Calculated properties

## wurtzite AlN [P63mc], Be on Al's site next to S on N's site, charge +1, spin 1/2, about Cs symmetry, nucleus: Al with 4 N at 1.89 to 1.90 Å, 2.85 Å from the atom with the most spin
HSE06 results
remark: the isotropic part lacks core polarization
isotropic hyperfine parameter a for ²⁷Al: 6.57 MHz
b(²⁷Al) = (A_∥ − A_iso)/2: 0.41 MHz